Computed values

Task: estimate the HSE06 result for TiCu4Te4 (I-42m).
Answer: calculated minimum direct band gap 1.839 eV